Formula, Case, Method, Remark, "Ge-Cl distance at the transition state (a bond that the reaction forms, shorter of two) [Å]", "Ge-Cl distance at the transition state (a bond that the reaction forms, longer of two) [Å]", "Cl–Cl distance at the saddle point, bond broken by the reaction [Å]", "Ge–Ge distance at the saddle point, bond broken by the reaction [Å]", Lower limit of the imaginary vibrational frequency at the transition state [cm⁻¹]
Ge(100)-(2×1):Cl with one Cl on each dimer atom, "etch step (*Ge)2(*GeCl)GeCl + Cl2(g) → (*Ge)(*GeCl)GeCl2 + *GeCl (Cl2 breaking the Ge-Ge back bond), surface unit cell of 1.28 nm²", r2SCAN+rVV10, its electronic state is in doubt, 2.99, 3.31, 2.37, 2.51, 242